Calculated properties

According to r2SCAN, a neutral vacant O site (Va_O) in RbGeO₆I (space group P312, #149) (27-site supercell) has an average outward displacement of the defect's nearest neighbors of 0.100 Å and a maximum host-atom displacement of 0.429 Å.
At the r2SCAN level, a neutral Fe-on-Co antisite (Fe_Co) in CuFeCo₄Se₈ (space group I4̄m2, #119) (28-site supercell) (remark: not the ground state; doubtful: the cell may not be fully relaxed) shows an average outward displacement of the defect's nearest neighbors of 0.035 Å and a maximum host-atom displacement of 0.044 Å.
At the r2SCAN level, a neutral vacant Rh site (Va_Rh) (5-fold site) in YRh₂As₂ (space group P4/nmm, #129) (30-site supercell) shows an average outward displacement of the defect's nearest neighbors of -0.108 Å and a maximum host-atom displacement of 0.136 Å.
According to r2SCAN, a neutral vacant O site (Va_O) (site 4 of 5) in Ba₂OsHO₆ (space group Cm, #8) (30-site supercell) (remark: not the ground state) has an average outward displacement of the defect's nearest neighbors of 0.068 Å and a maximum host-atom displacement of 0.327 Å.
At the r2SCAN level, a neutral Ge-on-Si antisite (Ge_Si) (site 3 of 3) in SnGe₁₂Si₃ (space group Pm, #6) (32-site supercell) shows an average outward displacement of the defect's nearest neighbors of 0.036 Å and a maximum host-atom displacement of 0.047 Å.
According to r2SCAN, a neutral vacant C site (Va_C) (next to 3 Hf and 3 Ti) in Hf₂WTiC₄ (space group R3m, #160) (32-site supercell) has an average outward displacement of the defect's nearest neighbors of 0.082 Å and a maximum host-atom displacement of 0.117 Å.
At the r2SCAN level, a neutral vacant Se site (Va_Se) in LaYSeS (space group R3m, #160) (28-site supercell) shows an average outward displacement of the defect's nearest neighbors of -0.019 Å and a maximum host-atom displacement of 0.027 Å.
At the r2SCAN level, a neutral Cu-on-Ti antisite (Cu_Ti) in TiMoCu (space group P4/nmm, #129) (24-site supercell) (remark: doubtful: the result may have an error that comes from the set-up or the analysis) shows an average outward displacement of the defect's nearest neighbors of -0.021 Å.
At the r2SCAN level, a neutral Ni-on-B antisite (Ni_B) in YNi₃AlB (space group P6/mmm, #191) (36-site supercell) shows an average outward displacement of the defect's nearest neighbors of 0.211 Å and a maximum host-atom displacement of 0.253 Å.
According to HSE06, a neutral vacant Te site (Va_Te) in BeZnSeTe (space group Pmm2, #25) (32-site supercell) has an average outward displacement of the defect's nearest neighbors of -0.110 Å and a maximum host-atom displacement of 0.751 Å.
At the r2SCAN level, a neutral vacant C site (Va_C) (next to 1 Ta, 2 W and 3 Zr) in Zr₂TaWC₄ (space group P2/m, #10) (32-site supercell) shows an average outward displacement of the defect's nearest neighbors of 0.116 Å and a maximum host-atom displacement of 0.163 Å.
According to r2SCAN, a neutral vacant Mo site (Va_Mo) (next to 2 Mo and 6 W) in W₃Mo₅ (space group Im3̄m, #229) (32-site supercell) has an average outward displacement of the defect's nearest neighbors of -0.018 Å and a maximum host-atom displacement of 0.028 Å.
At the r2SCAN level, a neutral vacant Zn site (Va_Zn) (next to 12 Zn) in Zn₇Al (space group C2/m, #12) (32-site supercell) shows an average outward displacement of the defect's nearest neighbors of -0.046 Å and a maximum host-atom displacement of 0.076 Å.
At the r2SCAN level, a neutral Zn vacancy (site 1 of 8) in Zn4S2SeTe (space group P3m1) (48-atom cell) shows an average outward displacement of the defect's nearest neighbors of 0.004 Å and a maximum host-atom displacement of 0.191 Å.
According to r2SCAN, a neutral vacant Sb site (Va_Sb) (10-fold site) in Hf₅Sb₃ (space group Fmmm, #69) (32-site supercell) has an average outward displacement of the defect's nearest neighbors of -0.042 Å and a maximum host-atom displacement of 0.183 Å.
At the r2SCAN level, a neutral Ga-on-Ir antisite (Ga_Ir) (site 1 of 3) in Ir₅GaAl₄ (space group P4/mmm, #123) (40-site supercell) shows an average outward displacement of the defect's nearest neighbors of 0.032 Å and a maximum host-atom displacement of 0.034 Å.
According to r2SCAN, a neutral C-on-N antisite in Nb2CN (space group Cmc21) (32-atom cell) has an average outward displacement of the defect's nearest neighbors of -0.001 Å and a maximum host-atom displacement of 0.013 Å.
At the r2SCAN level, a neutral vacant Ir site (Va_Ir) in CaIrNi (space group C2/m, #12) (36-site supercell) shows an average outward displacement of the defect's nearest neighbors of 0.053 Å and a maximum host-atom displacement of 0.118 Å.
At the HSE06 level, a neutral Li-on-Ge antisite in Li2CdGeS4 (space group Pmn21) (32-atom cell) shows an average outward displacement of the defect's nearest neighbors of -0.251 Å and a maximum host-atom displacement of 2.124 Å.
At the r2SCAN level, a neutral Ge vacancy in Nb2BGe (space group P63/mmc) (32-atom cell) shows an average outward displacement of the defect's nearest neighbors of -0.032 Å and a maximum host-atom displacement of 0.084 Å.
At the PBEsol level, a neutral vacant Yb site (Va_Yb) in lanthanum ytterbium oxide perovskite (40-site supercell) shows an average outward displacement of the defect's nearest neighbors of 0.139 Å and a maximum host-atom displacement of 0.355 Å.
According to r2SCAN, a neutral Y-on-Al antisite (Y_Al) (site 1 of 3) in LaY₂Al₉ (space group C2/m, #12) (36-site supercell) has an average outward displacement of the defect's nearest neighbors of 0.102 Å and a maximum host-atom displacement of 0.108 Å.
According to r2SCAN, a neutral Mn-on-Tl antisite in Tl2CdMnF6 (space group Fm-3m) (30-atom cell) has an average outward displacement of the defect's nearest neighbors of -0.193 Å and a maximum host-atom displacement of 0.940 Å.
According to r2SCAN, a neutral vacant In site (Va_In) (site 3 of 8) in In₈P₃As₅ (space group R3m, #160) (48-site supercell) has an average outward displacement of the defect's nearest neighbors of -0.070 Å and a maximum host-atom displacement of 0.122 Å.
According to r2SCAN, a neutral Pd vacancy (site 2 of 2) in Pd2F5 (space group P-1) (28-atom cell) has an average outward displacement of the defect's nearest neighbors of 0.229 Å and a maximum host-atom displacement of 0.531 Å.
At the r2SCAN+D3(BJ) level, a neutral Te-on-S antisite (site 5 of 5) in Nb2W2S5Te3 (space group P3m1) (36-atom cell) shows an average outward displacement of the defect's nearest neighbors of 0.138 Å and a maximum host-atom displacement of 0.157 Å.
At the rVV10 level, a neutral vacant Te site (Va_Te) (site 2 of 2) in CdHgTe₂ (space group P2₁/c, #14) (32-site supercell) shows an average outward displacement of the defect's nearest neighbors of -0.303 Å and a maximum host-atom displacement of 1.142 Å.
According to r2SCAN, a neutral Ir-on-Y antisite (Ir_Y) (6-fold site) in Y₅Ir₃ (space group Cc, #9) (32-site supercell) has an average outward displacement of the defect's nearest neighbors of 0.028 Å and a maximum host-atom displacement of 0.633 Å.
According to r2SCAN, a neutral Fe-on-Sc antisite (Fe_Sc) (site 2 of 5) in Sc₁₂FeAl₃ (space group P4/mmm, #123) (32-site supercell) has an average outward displacement of the defect's nearest neighbors of -0.101 Å and a maximum host-atom displacement of 0.162 Å.
According to r2SCAN, a neutral vacant Si site (Va_Si) (site 6 of 7) in GeSi₇ (space group Pmn2₁, #31) (32-site supercell) has an average outward displacement of the defect's nearest neighbors of -0.374 Å and a maximum host-atom displacement of 0.904 Å.
At the r2SCAN+D3(BJ) level, a neutral Ti-on-Pt antisite (Ti_Pt) in TiPtS₃Se (space group Cm, #8) (36-site supercell) shows an average outward displacement of the defect's nearest neighbors of 0.030 Å and a maximum host-atom displacement of 0.211 Å.
According to r2SCAN, a neutral vacant In site (Va_In) (next to 3 N) in In₃Al₃N₂As₄ (space group P3m1, #156) (36-site supercell) (remark: doubtful: the result may have an error that comes from the set-up or the analysis) has an average outward displacement of the defect's nearest neighbors of 0.523 Å.